First-principles data

aqueous cleavage of the Si-C bond of SiF3-CH2NH2 (a cluster model of a low-k film, as made or after a plasma) by F⁻, microsolvated by 3 extra waters, 1 mol/L etchant, associative route by PBE0-D3(BJ)/SMD//B3LYP-D4 (remark: this method missed its lab check) -> free energy of the pre-reaction complex with respect to the isolated reactants at 25 °C 32.5 kJ/mol, relative Gibbs energy of intermediate 1 (adduct, 25 °C, separated reactants = 0) -42.0 kJ/mol, Gibbs energy of the Si–F bond-forming transition state (TS2) at 25 °C measured from the reactants at infinite separation -3.1 kJ/mol, Gibbs free energy change from the separated reactants to the second intermediate, an adduct, at 25 °C -26.9 kJ/mol, Gibbs energy of the third transition state relative to the separated reactants (Si-C breaks and 3 H transfers, 25 °C) 77.9 kJ/mol, product-complex free energy at 25 °C, referenced to the free reactants -125.0 kJ/mol